Simulation summary

compound  case  theory  remark  result
hydroxylated (0001) surface of α-quartz SiO₂ with 9.7 geminal Si-OH groups per nm²  etch step (*O)SiCl3 + HCl(g) → *OH + SiCl4(g) (HCl breaking the last Si-O back bond; once the site has reacted with 1 HCl), 1.44 nm² surface cell  transition-state theory on HSE06-D3(BJ)//r2SCAN+rVV10  r2SCAN+rVV10 missed its lab check on barriers; a higher saddle may lie on the way  log10 of the elementary-step rate per free surface site in s⁻¹ from the gas at p = 1 Torr and T = 25 °C -30.2; log10 of the elementary-step rate per free surface site in s⁻¹ from the gas at p = 1 Torr and T = 250 °C -16.4; log10 of the elementary-step rate per free surface site in s⁻¹ from the gas at p = 1 Torr and T = 600 °C -8.9; decadic logarithm of the barrier-crossing rate constant in s⁻¹ from the adsorbed state at 25 °C -25.8; decadic logarithm of the barrier-crossing rate constant in s⁻¹ from the adsorbed state at 250 °C -9.8; decadic logarithm of the barrier-crossing rate constant in s⁻¹ from the adsorbed state at 600 °C -1.3
initially bare β-Si3N4(10-10), after replacing 2.3 N per nm² by 3 Cl each  reaction N(surface) + 3 HCl(g) → 3 Cl(surface) + NH3(g), 1.32 nm² cell  HSE06//r2SCAN+rVV10  not checked against measurements; a rebuilt layer, which a real surface needn't reach  mean energy of reaction for raising the coverage from 1.5 per nm² to this value -3.77 eV
monoclinic HfO₂  silicon–silicon defect pair (SiHf–SiHf), charge -2, atom: Si with 4 O at 1.66 to 1.72 Å, part of the defect  HSE06 ΔSCF on r2SCAN geometries  such values missed their lab check; the frozen core may make Si's shifts 10 to 20% too large  ΔE_B(Si 2p) relative to Si_Hf (q = 0) -0.66 eV
H2O adsorbed on Mo(110) precovered with 1.1 PhMe per nm²  1.75 nm² cell  rev-vdW-DF2  this method missed its lab check on clean surfaces  energy of adsorption (negative = exothermic) -0.63 eV